DFT results

## Cu1 Y1 (Pm-3m)
rVV10 results
a: 3.490 angstrom
experiment: a = 3.477 Å (CsCl type)